First-principles data

free-standing Hf0.5Zr0.5O2 slab (parent phase: tetragonal P42/nmc, orientation: (101), cation layers: 4), indexed with a = 3.6 Å, b = 3.6 Å, c = 5.2 Å, alternating Hf/Zr layers, no adsorbates / HSE06 on r2SCAN+rVV10 geometries (remark: not checked against measurements) / surface energy (mean of both faces): 1.18 J/m² / energy with respect to the bulk monoclinic (P21/c) phase: 538.2 meV per cation / energy of the parent bulk crystal relative to the bulk monoclinic (P21/c) phase: 124.8 meV per cation / magnitude of the vacuum-level offset between the two faces: 0.01 eV
freestanding (001)-oriented monoclinic ZrO2 (P21/c) thin film with a thickness of 8 cation layers, surface loading of 2 H2O for every 27 Å² of each face / HSE06 on r2SCAN+rVV10 geometries (remark: the same calculation in r2SCAN+rVV10 missed its lab check) / surface energy (mean of both faces, relative to the crystal and free H2O at 0 K): 0.02 J/m² / integral adsorption energy per H2O, starting from the uncovered film (negative for exothermic uptake): -1.223 eV
freestanding (-111)-oriented monoclinic HfO2 (P21/c) thin film with a thickness of 5 cation layers, exchange of one O for 2 Cl on both faces, 1 per face per 44 Å² cell / PBEsol on r2SCAN+rVV10 geometries (remark: not checked against measurements) / surface energy (mean of both faces, relative to the crystal and free HCl and H2O at 0 K): 0.48 J/m² / energy above the monoclinic bulk (space group P21/c), with HCl and H2O referenced to the free molecules at 0 K: 129.7 meV per cation / total-energy change per oxygen atom of the bare film replaced by 2 Cl, with uptake of HCl and release of H2O (exothermic if negative): -1.907 eV / magnitude of the vacuum-level offset between the two faces: 0.00 eV